r2SCAN meta-GGA gives Sc3Tl (Pm-3m) a lowest ω_opt(Γ) (< 0 if imaginary) of 116.9 1/cm.